crystal & symmetry & functional & result \\
\hline
BaZn2P2 & I4/mmm & r2SCAN & root-mean-square displacement of Ba along one axis at 0 K 0.045 Å; root-mean-square displacement of Zn along one axis at 0 K 0.048 Å; root-mean-square displacement of P along one axis at 0 K 0.052 Å \\
rhombohedral CaLa$_{2}$O$_{6}$Sn & No. 148 & r2SCAN & root-mean-square displacement of Ca along one axis at 0 K 0.043 Å; root-mean-square displacement of La along one axis at 0 K 0.037 Å; root-mean-square displacement of Sn along one axis at 0 K 0.030 Å; root-mean-square displacement of O along one axis at 0 K 0.063 Å \\
trigonal Br$_{7}$Nb$_{3}$Se & No. 156 & r²SCAN+rVV10 & root-mean-square displacement of Nb along one axis at 0 K 0.036 Å; root-mean-square displacement of Se along one axis at 0 K 0.039 Å; root-mean-square displacement of Br along one axis at 0 K 0.044 Å \\
Y2PtSi3 & P6/mmm & r2SCAN & root-mean-square displacement of Y along one axis at 0 K 0.039 Å; root-mean-square displacement of Pt along one axis at 0 K 0.031 Å; root-mean-square displacement of Si along one axis at 0 K 0.049 Å \\
rhombohedral B$_{4}$LaMo$_{3}$O$_{12}$ & No. 155 & r²SCAN+U & root-mean-square displacement of La along one axis at 0 K 0.036 Å; root-mean-square displacement of Mo along one axis at 0 K 0.033 Å; root-mean-square displacement of B along one axis at 0 K 0.052 Å; root-mean-square displacement of O along one axis at 0 K 0.059 Å \\
Na4ScSbO6 & C2 & r2SCAN & root-mean-square displacement of Na along one axis at 0 K 0.062 Å; root-mean-square displacement of Sc along one axis at 0 K 0.040 Å; root-mean-square displacement of Sb along one axis at 0 K 0.029 Å; root-mean-square displacement of O along one axis at 0 K 0.054 Å \\
tetragonal Bi$_{2}$IO$_{4}$Sm & No. 123 & r2SCAN & root-mean-square displacement of Sm along one axis at 0 K 0.032 Å; root-mean-square displacement of Bi along one axis at 0 K 0.030 Å; root-mean-square displacement of O along one axis at 0 K 0.057 Å; root-mean-square displacement of I along one axis at 0 K 0.045 Å \\
C15 Laves phase BaPd2 & Fd-3m & r2SCAN & root-mean-square displacement of Ba along one axis at 0 K 0.041 Å; root-mean-square displacement of Pd along one axis at 0 K 0.041 Å \\
monoclinic Ag$_{2}$MgMnO$_{4}$ & No. 10 & r²SCAN+U & root-mean-square displacement of Ag along one axis at 0 K 0.039 Å; root-mean-square displacement of Mg along one axis at 0 K 0.048 Å; root-mean-square displacement of Mn along one axis at 0 K 0.035 Å; root-mean-square displacement of O along one axis at 0 K 0.051 Å \\
monoclinic BiGdO$_{6}$Sr$_{2}$ & No. 14 & r2SCAN & root-mean-square displacement of Sr along one axis at 0 K 0.042 Å; root-mean-square displacement of Gd along one axis at 0 K 0.030 Å; root-mean-square displacement of Bi along one axis at 0 K 0.026 Å; root-mean-square displacement of O along one axis at 0 K 0.061 Å \\
tetragonal GaReSi & No. 129 & r2SCAN & root-mean-square displacement of Re along one axis at 0 K 0.025 Å; root-mean-square displacement of Ga along one axis at 0 K 0.038 Å; root-mean-square displacement of Si along one axis at 0 K 0.043 Å \\
hexagonal AsBCa$_{3}$O$_{3}$ & No. 194 & r2SCAN & root-mean-square displacement of Ca along one axis at 0 K 0.050 Å; root-mean-square displacement of B along one axis at 0 K 0.052 Å; root-mean-square displacement of As along one axis at 0 K 0.044 Å; root-mean-square displacement of O along one axis at 0 K 0.060 Å \\
rhombohedral AlCr$_{3}$Mn$_{2}$S$_{8}$ & No. 166 & r2SCAN & root-mean-square displacement of Mn along one axis at 0 K 0.046 Å; root-mean-square displacement of Al along one axis at 0 K 0.052 Å; root-mean-square displacement of Cr along one axis at 0 K 0.041 Å; root-mean-square displacement of S along one axis at 0 K 0.048 Å \\
tetragonal Br$_{5}$CdCs$_{3}$ & No. 140 & r²SCAN+rVV10 & root-mean-square displacement of Cs along one axis at 0 K 0.053 Å; root-mean-square displacement of Cd along one axis at 0 K 0.049 Å; root-mean-square displacement of Br along one axis at 0 K 0.061 Å \\
orthorhombic O$_{8}$W$_{3}$ & No. 55 & r²SCAN+U & root-mean-square displacement of W along one axis at 0 K 0.026 Å; root-mean-square displacement of O along one axis at 0 K 0.055 Å \\
monoclinic CrKS$_{4}$Sn & No. 6 & r2SCAN & root-mean-square displacement of K along one axis at 0 K 0.071 Å; root-mean-square displacement of Cr along one axis at 0 K 0.042 Å; root-mean-square displacement of Sn along one axis at 0 K 0.038 Å; root-mean-square displacement of S along one axis at 0 K 0.051 Å \\